First-principles data

Formula & Space group & Theory & Result \\
\hline
monoclinic AlCa2Si & P21/m & r2SCAN & formation energy -0.46 eV/atom \\
monoclinic CdIn2S2Se2 & C2 & r²SCAN+rVV10 & energy separation ΔE to the next valence band 0.01 eV \\
orthorhombic As3LaSi & Pna21 & r2SCAN & electron effective mass along [100] 0.19 m₀; m_e*[001] 0.82 m₀; effective electron mass in the b direction 16 m₀ \\
triclinic As2Ba2Ir2N & P-1 & r2SCAN & unscreened plasma frequency 3.04 eV; v_F,rms 4.40 ×10⁵ m/s; product of electrical resistivity ρ and carrier mean free path λ 25.2 ×10⁻¹⁶ Ω m²; ħω_p,min 1.62 eV; ω_p,max 3.89 eV; ρλ product along the best axis 16.5 ×10⁻¹⁶ Ω m² \\
tetragonal CeTe6Tl9 & I4/m & r²SCAN+rVV10 & magnitude of m_s(Ce) with SOC 1.04 μ_B; net spin moment with SOC 0.99 μB per formula unit \\
Sr2AuSn & P21/m & r2SCAN & imaginary part of the interband dielectric function at 3 eV 6.5; imaginary part of the interband dielectric function at 5 eV 5.2 \\
tetragonal BiPd6Sc & P4/mmm & r2SCAN & average Bader charge of Sc 1.68 e; average Bader charge of Pd -0.39 e; average Bader charge of Bi 0.68 e \\
CoMnBr4 & C2/m & r²SCAN+U+rVV10 & hole effective mass along the b axis 1.4 m₀; hole effective mass along c 2.8 m₀ \\